DFT results

Compound & Symmetry & Theory & Result \\
\hline
C7H8BNO2 & P212121 & r2SCAN+rVV10 & electrons per atom (filled shells, O 2p) 4.7; band centre from the valence band top (filled shells, O 2p) -2.77 eV; electrons per atom (filled shells, N 2p) 3.4; band centre from the valence band top (filled shells, N 2p) -5.49 eV \\
C14H20O8 & C2, no. 5 & r2SCAN+rVV10 & electrons per atom (filled shells, C 2p) 2.6; band centre from the valence band top (filled shells, C 2p) -5.04 eV; electrons per atom (filled shells, H 1s) 0.7; band centre from the valence band top (filled shells, H 1s) -4.87 eV; electrons per atom (filled shells, O 2p) 4.4; band centre from the valence band top (filled shells, O 2p) -3.43 eV \\
AmLiO4Si & P21/c, no. 14 & DFT-r2SCAN & nearest neighbours (Si–O) 1.63 Å; nearest neighbours (Li–O) 1.94 Å; nearest neighbours (Am–O) 2.36 Å \\
In2LaPt4Y & P-6m2, no. 187 & DFT-r2SCAN & width of hyperbolic range 0.00 eV; mean interband ε2 from 800 to 2500 nm 36 \\
L10 MnPd & - & DFT-r2SCAN & shear modulus 73.5 GPa; Young's modulus 188 GPa; Poisson ratio 0.28; density 9.12 g/cm³; hydrostatic bulk modulus 142 GPa; universal anisotropy index 0.77 \\
ordered Mg0.5Hg0.5SiP2 & I-4, no. 82 & DFT-r2SCAN & electrons per atom (filled shells, Hg 5d) 9.9; band centre from the valence band top (filled shells, Hg 5d) -6.71 eV; electrons per atom (filled shells, Si 3p) 2.4; electrons per atom (filled shells, P 3p) 4.1; band centre from the valence band top (filled shells, P 3p) -2.67 eV \\
AmFr4O4 & C2/m, no. 12 & r2SCAN+rVV10 & electrons per atom (filled shells, Am 6d) 1.5; band centre from the valence band top (filled shells, Am 6d) -3.38 eV; electrons per atom (filled shells, Am 5f) 5.9; band centre from the valence band top (filled shells, Am 5f) -1.50 eV; electrons per atom (filled shells, O 2p) 5.0; band centre from the valence band top (filled shells, O 2p) -2.64 eV \\
AlKMgSb2 & C2/m, no. 12 & r2SCAN+rVV10 & nearest neighbours (Al–Sb) 2.69 Å; nearest neighbours (Mg–Sb) 2.80 Å; nearest neighbours (K–Sb) 3.59 Å \\